DFT results

compound & space group & case & functional & remark & net magnetic moment [μB/atom] \\
\hline
Ru2Ir9Co & P4/mmm & at 3 GPa & BLYP & - & 0.05 \\
V$_2$TiReS$_8$ & Pmm2 & Pmm2 ordered phase, 57% dissimilar pairs & HSE06+D3(BJ) & - & 0.09 \\
HfTaNb$_2$Ni$_4$Si$_8$ & I4mm & collinear AFM, moments changing sign from one (110) plane to the next & DFT (PBEsol) & - & 0.03 \\
Mn$_3$GaVSe$_8$ & R3m & ε$_{biax}$ = +1% in the (0001) plane, all other strains zero & r2SCAN meta-GGA & doubtful & 0.54 \\
K$_2$NiCl$_5$ & I4mm & cell parameters taken from Rb$_2$NiCl$_5$ & DFT-LDA & - & 0.12 \\
C$_{14}$H$_{20}$MnN$_2$O$_{10}$ & P-1 & - & PBEsol+SOC & - & 0.11 \\
LiVBr$_4$ & P2/m & two-up, one-down spin sequence & HSE06 hybrid DFT & - & 0.11 \\
Zr4Ir2Co & R-3m & -2% biaxial strain in the (0001) plane & DFT (PBEsol) & - & 0.12 \\